Crystal; Functional; Remark; Result
tetragonal SrWO4 (112) deposited on tetragonal CuAlSe2 (101); r²SCAN+rVV10 with HSE06 band edges; -; "VBO (SrWO4 − CuAlSe2) -3.44 eV; CBO (SrWO4 − CuAlSe2) 0.20 eV"
rhombohedral MoS2 (0001) deposited on orthorhombic SrSi6N8 (010); r²SCAN+rVV10 with HSE06 band edges; -; "VBO (MoS2 − SrSi6N8) 1.23 eV; CBO (MoS2 − SrSi6N8) -1.80 eV"
cubic CuI (100) deposited on cubic InAs (100), lattice match 3; r²SCAN+rVV10; not checked against measurements; "VBO (CuI − InAs) 0.83 eV; CBO (CuI − InAs) 2.33 eV"
monoclinic PaOBr3 (001) deposited on cubic GaAs (110); r²SCAN+rVV10 with HSE06 band edges; -; "VBO (PaOBr3 − GaAs) -2.20 eV; CBO (PaOBr3 − GaAs) -0.70 eV"